Compound	Space group	System	measured	Functional	Remark	CBM effective mass [mₑ]
KHCl2	I4/mcm	-	-	rev-vdW-DF2	-	0.42
ZnTe	R3m	-	ZnTe (F-43m): electron mass = 0.12 m_e (average weighted mass)	MS2	-	0.11
CsInS2	R-3m	in the CsScS2 lattice	-	HSE06	doubtful	0.37
CSe2	Pnma	-	-	HSE06+D3	-	1.32
stibnite Sb2S3	-	(100) biaxial strain, ε = -1.5%	-	r2SCAN+D3(BJ)	-	0.41
RbKC2O2	Cmcm	-1.5% uniaxial strain along [010]	-	PBEsol	-	0.64
Zn2STe	I-42d	-	-	HLE17	-	0.18
C14H4S12	P-1	biaxially strained by +2.4% in the (010) plane, cell otherwise fixed	-	HSE06+D3(BJ)	-	2.67
LuAuSnS3	Cmcm	-	-	PBEsol	-	0.31
RbCdCO3H	P-6m2	in the KCdCO3H lattice	-	PBEsol	-	0.34
Ge2H12B2N2	P21/c	-	-	HISS	-	0.69
ZnO	P3m1	-	ZnO (phase not stated): electron mass = 0.27 m_e (4 K)	BLYP	-	0.15
ilmenite-type ZnGeO3	R-3	+1.5% [0001]/[1-100] shear strain	-	HSE06	-	0.27
PbCO3	Pmmn	-	-	LDA	-	1.36
H4MnAs3NS6	R3	biaxially strained by +2.25% in the (0001) plane, cell otherwise fixed	-	r2SCAN	-	1.17
C8H6Te2	P21/c	-	-	rVV10	doubtful	1.93
Mg4CdBeS6	P2/m	-	-	SCAN	-	0.33
HgClI	P21/m	-	-	r2SCAN+rVV10	-	0.37
C2H9N4O4As	Cc	-	-	rVV10	-	1.86
Mo2S3Te	-	isolated sheet	-	r2SCAN+rVV10	-	0.56
Ag2CO3	P21/m	uniaxial strain ε = +1.5% along [100]	-	BEEF-vdW	-	0.70
KLiCrO4	I-4	-	-	PBEsol	doubtful	4.72
C12H8AgN5O3	C2	external pressure of 4 GPa	-	rVV10	-	1.88
CS2	Pbcn	-	-	PBEsol+D3	doubtful	1.70
BTe3O3F15	P63/m	biaxially strained by +3% in the (0001) plane, cell otherwise fixed	-	rVV10	-	1.26
C2HCl5	Pnma	external pressure of 0.5 GPa	-	rVV10	-	2.14
Mg3HgZn3S7	R3m	-	-	PBEsol	-	0.18
TlI-type SnS	-	-	SnS (orthorhombic, Pnma): electron mass = 0.45 m_e (density-of-states)	mBJ	-	0.27
In5GaP3Sb3	Pmm2	-	-	TASK	-	0.05
SrSbO3	C2/m	-	-	PBEsol	-	0.34
MgCdSe2	Amm2	-	-	r2SCAN+D3(BJ)	-	0.19
double perovskite NaLa2TaO6	-	+4.5% [010]/[001] shear strain	-	PBEsol	doubtful	1.75